DFT results

We ran TASK on ordered Ti₀.₂Zr₀.₈ in R-3m and found that its calculated VBM–CBM gap is 0.00 eV. When the Zn-Pt-In compound ZnPt₂In in Cmcm is calculated with LDA, the N(E) within ~0.2 eV of E_F is 0.248 states/eV per atom. We ran MACE-MPA-0 (machine-learned potential) on MgCu2B2 in I4/mmm and found that its lowest zone-centre optic mode frequency (negative when imaginary) is 125.0 cm⁻¹. We ran PBEsol on the yttrium indium tantalum oxide Y₂InTaO₇ in Ama2 (remark: without LO-TO splitting) and found that its ω_max(Γ) is 886 cm⁻¹. When Sc₃SbBi₂ in P-3m1 is calculated with OFR2, the N(E) within ~0.2 eV of E_F is 0.169 states/eV per atom. In the lab, unstrained HgO (Pnma) shows a band gap of 2.19 eV (photoconductivity). We ran PBEsol+D3(BJ) on montroydite (HgO) in Pnma (+2% biaxial strain in the (001) plane, other dimensions held) (remark: doubtful: it relaxed to a cell whose proportions differ from the given one's by over 8%) and found that its calculated VBM–CBM gap is 0.35 eV. We ran r²SCAN on ordered Sr₀.₅Ca₁.₅Cu in P4mm and found that its N(E) within ~0.2 eV of E_F is 0.889 states/eV per atom, its direction-averaged Drude plasma frequency is 4.414 eV, its unscreened plasma energy in the basal plane is 4.357 eV, its intraband plasma frequency ω_p (E ∥ c) is 4.528 eV, its ρ × λ (directional average) is 14.49 10⁻¹⁶ Ω m² and its ρ_0λ within the basal plane is 14.09 10⁻¹⁶ Ω m². When Ag6As2O6SeS in R3 is calculated with TASK, the electron band mass is 0.32 m0. When the La-Sc-Pt-Zn compound LaScPt₂Zn in I-4m2 (+3% biaxial strain parallel to (001), zero out-of-plane strain) is calculated with HSEsol, the N(E) within ~0.2 eV of E_F is 0.545 states/eV per atom, the E(ε) − E(0) is 25.12 meV/atom and the mean in-plane stress (negative in compression) is 6.087 GPa. When Zr2CuAs4 in P-4m2 (+1.5% biaxial strain in the (001) plane) is calculated with OFR2, the N(E) within ~0.2 eV of E_F is 0.236 states/eV per atom. When LiAg2Al3O6 in C2/m is calculated with AM05 (remark: doubtful: it includes the strain energy of another functional's geometry), the formation enthalpy is -2.23 eV/atom. When the barium iron rhodium phosphide BaFeRhP₂ in I-4m2 is calculated with SevenNet-0 (machine-learned potential), the atomic volume is 19.4 A^3/atom. When Al₃P₂As in P3m1 (at a pressure of 3 GPa) is calculated with r²SCAN, the a is 3.875 Å, the c is 9.491 Å, the ρ is 2.931 g/cc, the average nearest-neighbor distance ⟨d_NN⟩ is 2.357 Å, the shortest bond length from As to its first coordination sphere is 2.397 Å and the first-shell As bond distance (max.) is 2.424 Å. When Mo₂Si₃C₅ in R3m (-1% equibiaxial strain in (0001)) is calculated with HSE06, the calculated VBM–CBM gap is 0.00 eV. We ran HSE06 on YRhAgZn in F-43m and found that its formation enthalpy is -0.46 eV/atom. We ran HSE06 on the scandium indium sulfide ScInS₂ in R-3m and found that its calculated minimum vertical band gap is 2.191 eV, its hole conductivity effective mass (directional harmonic mean) is 0.287 m0, its G_H is 28.87 GPa, its E_Hill is 73.13 GPa, its stiffness matrix element C11 is 98.24 GPa and its stiffness matrix element C12 is 26.09 GPa.